solid Ru(GeCl3)2(CO)4, molecular crystal, space group P21/c, 2 formula units per primitive cell
functional: rev-vdW-DF2
remark: this method missed its lab check on differences between like compounds; probably too high, as the crystal has no thermal expansion or disorder; a very soft mode may overstate the entropy and pressure
entropy change from crystal to vapour at 298 K and a pressure of 1 bar: 246 J/(mol K)

solid Fe(C7H8BO2)(C5H5) (C7H8BO2 has SMILES c1cc[c-](B2OCCO2)c1), molecular crystal, space group P212121, 4 formula units per primitive cell
functional: rev-vdW-DF2
remark: this method missed its lab check on differences between like compounds; probably too high, as the crystal has no thermal expansion or disorder
entropy change from crystal to vapour at 298 K and a pressure of 1 bar: 222 J/(mol K)